a-SiO2 with an OH site density of 4.1 sites/nm², HfCl4 adsorbed on a full inhibitor layer of butanoic acid (bound by nPrCOOH + OH* → C4H7O2* + H2O; 3.4 per nm²), less one molecule per cell,, surface cell area 1.45 nm², p = 10 Pa | transition-state theory on optB88-vdW//r2SCAN+rVV10 (remark: not checked against measurements; one patch of a glass that a learned potential made; the slab has a lower form; with estimated vibrations) | log10(θ) at adsorption-desorption equilibrium for the intact molecule, 250 °C, reactions ignored: 0.0
InGaZnO4 quenched into the amorphous state at 270 K ps⁻¹, In atom (bonded to 6 O; 3.50 Å from the defect) at an O vacancy (charge 0; the missing O was bonded to 1 In, 2 Ga and 1 Zn; nearest metals Ga at 1.5 Å, Zn at 1.7 Å, Ga at 2.4 Å, In at 2.5 Å and In at 3.5 Å) | LAK on r2SCAN geometries (remark: such values missed their lab check, which had only other elements; a learned potential made the glass) | ¹¹⁵In NMR quadrupolar coupling parameter C_Q: 134 MHz